Computed values

r2SCAN run on tetragonal Rb₂HgSnTe₄ [I4̄2m] (remark: no self-trapped carrier was found) finished: E_ST (hole) = 0.00 eV
r2SCAN run on triclinic Sr₃Al₂O₆ [P1] finished: E_ST (hole) = 1.14 eV, separation between the STH level and the top of the valence band = 2.65 eV
r2SCAN run on tetragonal YCuOSe [P4/nmm] (remark: no self-trapped carrier was found) finished: E_ST (hole) = 0.00 eV
r2SCAN run on ZnIn2GeN4 [Pmn21] (remark: no self-trapped carrier was found) finished: E_ST (hole) = 0.00 eV
r2SCAN run on Mg2Ge3O8 [P4332] finished: E_ST (hole) = 0.897 eV, separation between the STH level and the top of the valence band = 2.23 eV
r2SCAN+rVV10 run on orthorhombic MgGa₂SnN₄ [Pmn2₁] (remark: no self-trapped carrier was found) finished: E_ST (hole) = 0.00 eV
r2SCAN+rVV10 run on orthorhombic RbPbCl₃ [Pnma] finished: E_ST (hole) = 0.606 eV, separation between the STH level and the top of the valence band = 1.61 eV
r2SCAN+rVV10 run on AlSiS [R-3m] (remark: no self-trapped carrier was found) finished: E_ST (hole) = 0.00 eV
r2SCAN run on CsSb2F7 [C2/c] finished: E_ST (hole) = 1.286 eV, separation between the STH level and the top of the valence band = 3.16 eV
r2SCAN+rVV10 run on rhombohedral BaSrBiSbO₆ [R3] (remark: no self-trapped carrier was found) finished: E_ST (hole) = 0.00 eV
r2SCAN run on tetragonal Cd₂GeSiAs₄ [I4̄] (remark: no self-trapped carrier was found) finished: E_ST (hole) = 0.00 eV
r2SCAN+rVV10 run on AgIn3P2Se2 [P-4m2] (remark: no self-trapped carrier was found) finished: E_ST (hole) = 0.00 eV